First-principles data

With strained cells' stresses (r2SCAN), we obtain for AlInCu2SeS3 (P1) a longitudinal modulus used as AMSET input of 117 GPa.